Calculated properties

| crystal | space group | system | method | remark | result |
|---|---|---|---|---|---|
| σ-Ta₂Al | - | at 2.5 GPa | PBE | - | mean density of states in a window of roughly ±0.4 eV centred on E_F 0.626 states/eV per atom |
| Ta4Co6RhCu | Cm | - | PBEsol | - | mean density of states in a window of roughly ±0.4 eV centred on E_F 1.273 states/eV per atom; electron spin polarization in an energy window around E_F -8.02 %; largest atomic spin magnetic moment 0.884 μB |
| HfMo₂N₃ | P6₃/mmc, #194 | +3% biaxial strain in the (11-20) plane, other dimensions held | PBEsol | - | mean density of states in a window of roughly ±0.4 eV centred on E_F 0.361 states/eV per atom; E_strain 45.63 meV atom⁻¹; direction-averaged in-plane stress σ_ip (positive for tension) 22.32 GPa |
| PdNiGeSi | Pm, #6 | at 9 GPa | WC | - | mean density of states in a window of roughly ±0.4 eV centred on E_F 0.269 states/eV per atom |
| PtFeNi₂ | Pmmm, #47 | - | PBEsol | not the ground state | mean density of states in a window of roughly ±0.4 eV centred on E_F 1.431 states/eV per atom; largest atomic spin magnetic moment 2.721 μB |
| HfWO₄ | Pc, #7 | - | PBE | - | mean density of states in a window of roughly ±0.4 eV centred on E_F 0.365 states/eV per atom |
| ZrMoN2 | C2/m | +1.6% biaxial strain in the (001) plane, other dimensions held | PBEsol | doubtful: the average over energy may be far from the value at the Fermi level itself, and can even change the other way | mean density of states in a window of roughly ±0.4 eV centred on E_F 0.395 states/eV per atom |
| MgCo₆Ga₆ | P6/mmm, #191 | - | LDA | - | mean density of states in a window of roughly ±0.4 eV centred on E_F 1.014 states/eV per atom; electron spin polarization in an energy window around E_F -42.76 %; largest atomic spin magnetic moment 0.494 μB |
| Co₃Ni₂Si₁₀ | Immm, #71 | -3% biaxial strain in the (100) plane | LAK | doubtful: the k-mesh, or the interpolation on it, may be too coarse | mean density of states in a window of roughly ±0.4 eV centred on E_F 0.195 states/eV per atom |
| PdNi | Pmmn | no spin | PBE | doubtful | mean density of states in a window of roughly ±0.4 eV centred on E_F 1.993 states/eV per atom |
| Pb3HfNb2O9 | Cmmm | -1% biaxial strain in the (100) plane | LDA | - | mean density of states in a window of roughly ±0.4 eV centred on E_F 0.288 states/eV per atom; E_strain 2.134 meV atom⁻¹; direction-averaged in-plane stress σ_ip (positive for tension) -2.372 GPa |
| ordered Hf₀.₅Ti₀.₅WO₄ | P2/m, #10 | - | r2SCAN | - | mean density of states in a window of roughly ±0.4 eV centred on E_F 0.520 states/eV per atom |
| Au₃AgCu₄Sn₄ | Amm2, #38 | - | PBEsol | - | mean density of states in a window of roughly ±0.4 eV centred on E_F 0.317 states/eV per atom |
| Hf3Nb5N8 | Pmm2 | - | r²SCAN+SOC | - | mean density of states in a window of roughly ±0.4 eV centred on E_F 0.288 states/eV per atom |
| NaCuVO₄ | Cmcm, #63 | - | PBEsol | doubtful | mean density of states in a window of roughly ±0.4 eV centred on E_F 0.299 states/eV per atom |
| PbVO4 | I41/amd | - | r2SCAN | - | mean density of states in a window of roughly ±0.4 eV centred on E_F 0.301 states/eV per atom |
| Ta2WMoSe8 | P3m1 | - | PBE | - | mean density of states in a window of roughly ±0.4 eV centred on E_F 0.348 states/eV per atom |
| VTaNb2N4 | P3m1 | P3m1 order with 14% unlike pairs | LAK | - | mean density of states in a window of roughly ±0.4 eV centred on E_F 0.114 states/eV per atom |
| Ni₂Ge | Pnma, #62 | -2% biaxial strain in the (100) plane | WC | - | mean density of states in a window of roughly ±0.4 eV centred on E_F 0.451 states/eV per atom; E_strain 8.914 meV atom⁻¹; direction-averaged in-plane stress σ_ip (positive for tension) -6.067 GPa |
| Sn₅CdO₆ | Pmm2, #25 | on the lattice of Sn5ZnO6 | PBE+D3(BJ) | - | mean density of states in a window of roughly ±0.4 eV centred on E_F 0.123 states/eV per atom |
| Ta2Mo2S5Se3 | Pm | - | PBE+D3(BJ) | doubtful | mean density of states in a window of roughly ±0.4 eV centred on E_F 0.459 states/eV per atom |
| NbV₃O₈ | Cmmm, #65 | +6.75% shear strain between [001] and [100] | SCAN | - | mean density of states in a window of roughly ±0.4 eV centred on E_F 0.300 states/eV per atom; electron spin polarization in an energy window around E_F 99.88 %; largest atomic spin magnetic moment 1.370 μB; E_strain 12.30 meV atom⁻¹; τ_shear 6.737 GPa |
| ReMo3S8 | P-6m2 | - | PBE | - | mean density of states in a window of roughly ±0.4 eV centred on E_F 0.252 states/eV per atom |
| YMn2GeC | Cmcm | spins ferromagnetic | PBEsol | - | mean density of states in a window of roughly ±0.4 eV centred on E_F 0.636 states/eV per atom; electron spin polarization in an energy window around E_F -4.36 %; largest atomic spin magnetic moment 1.158 μB |